DFT results

baddeleyite-type HfO2, Os_Hf, charge 0, spin 1, about C1 symmetry, nucleus: Os with 6 O at 1.94 to 2.17 Å, part of the defect and with the most spin by HSE06 (remark: transition-metal guests' couplings missed their lab check; much of the isotropic part may be the PAW potential's error; the PAW potential made test molecules' isotropic parts too large; the orbital term is left out, and may be large; the isotropic part lacks core polarization; in a test radical the isotropic part was over 25% off the all-electron value) -> principal value of A(¹⁸⁹Os) with the smallest absolute value -218 MHz, principal Os-189 HFCC of intermediate magnitude -295 MHz, ¹⁸⁹Os A-tensor principal component (largest in magnitude) -387 MHz
monoclinic ZrO2, Os_Zr, charge +3, spin 1/2, about C1 symmetry, nucleus: Os with 7 O at 1.82 to 2.20 Å, part of the defect and with the most spin by HSE06 (remark: transition-metal guests' couplings missed their lab check; much of the isotropic part may be the PAW potential's error; the PAW potential made test molecules' isotropic parts too large; the orbital term is left out, and may be large; the isotropic part lacks core polarization; in a test radical the isotropic part was over 25% off the all-electron value) -> principal value of A(¹⁸⁹Os) with the smallest absolute value -134 MHz, principal Os-189 HFCC of intermediate magnitude -344 MHz, ¹⁸⁹Os A-tensor principal component (largest in magnitude) -402 MHz